Task: estimate the r²SCAN result for the (10-11) surface of Ba3Pd2 in R-3.
Answer: surface energy 0.41 J/m2

Task: estimate the DD-r2SCANH with spin-orbit coupling result for monoclinic Ag2HgSiSe2S2 in C2.
Answer: calculated band gap 1.38 eV